Calculated properties

VInO4 (Cmcm) was studied in GW (G₀W₀@r²SCAN), where its computed direct gap E_g,dir equals 5.483 eV.
Al7NAs6 (R3) was studied in GW (G₀W₀@r²SCAN), where its computed direct gap E_g,dir equals 2.368 eV.
L12 Au3Ni was studied in OFR2, where its computed band gap equals 0.00 eV.
Within PET-OMat-S (machine-learned potential), Rh5Mg (R32) ((0001) plane strained biaxially by +2.4%, remaining dimensions unchanged) (remark: without LO-TO splitting) is found to have a top zone-centre optical mode of 301 cm-1.
ZnHg2Mg2S5 (R3m) (biaxially strained by -0.75% in the (11-20) plane) was studied in r2SCAN (remark: without LO-TO splitting), where its top zone-centre optical mode equals 398 cm-1.
Within r²SCAN+D3(BJ), HfSn4S4Se6 (P3m1) is found to have an orientationally averaged effective hole mass (harmonic average) of 0.647 m_0.
AlGa2InP4 (P3m1) was studied in PBEsol, where its computed band gap equals 1.00 eV.
NiPtIrTa (Pmmm) was studied in r2SCAN, where its theoretical density equals 18.26 g/cm^3, its average distance from each atom to its closest neighbor equals 2.683 Å, its a-axis length equals 3.769 Å, its unit-cell edge length b equals 3.819 Å, its c lattice constant equals 3.961 Å and its average nearest-neighbor distance at the 12-coordinate Ta site equals 2.723 Å.